rutile-phase TiO2 containing 2 Al in place of Ti and 2 Cl in place of O per 8 formula units, most stable configuration found, cell and ions fully relaxed, Cm symmetry, ideal rutile axes (a ≤ b) | DFT (PBEsol) (remark: not checked against measurements; undoped rutile TiO2 comes out much too soft; includes local shifts around the defects) | mean Ti polar displacement ⟨ua⟩: 0.073 Å | average Ti polar off-centering along b: 0.073 Å | c component of the average Ti polar displacement: 0.047 Å
perovskite SrTiO3 with 1 Hf for Ti in 4 formula units, (001) film at -2% biaxial strain, space group P4, pseudocubic axes a ≤ b | DFT (PBEsol) (remark: not checked against measurements; for one orientation of the dopants; omits the quantum motion that keeps real SrTiO3 non-polar; includes local shifts around the defects) | mean Ti polar displacement ⟨ua⟩: 0.000 Å | average Ti polar off-centering along b: 0.000 Å | c component of the average Ti polar displacement: 0.103 Å
rutile TiO2/GeO2 (100) superlattice, 2 and 2 cation planes in turn, stress-free, space group Pmn21, the ideal rutile cell's axes | DFT (PBEsol) (remark: not checked against measurements; undoped rutile TiO2 comes out much too soft) | mean Ti polar displacement ⟨ua⟩: 0.000 Å | average Ti polar off-centering along b: 0.035 Å | c component of the average Ti polar displacement: 0.000 Å | formal-charge ionic polarization: 6.2 μC cm⁻²
perovskite-type SrTiO3 co-doped on the Ti sublattice with 1 Sc and 1 Ta per 8 formula units, minimum-energy configuration among those sampled, fully optimized, Cm symmetry, a ≤ b ≤ c in pseudocubic notation | DFT-LDA (remark: not checked against measurements; functionals give different space groups; omits the quantum motion that keeps real SrTiO3 non-polar; includes local shifts around the defects) | mean Ti polar displacement ⟨ua⟩: 0.065 Å | average Ti polar off-centering along b: 0.004 Å | c component of the average Ti polar displacement: 0.004 Å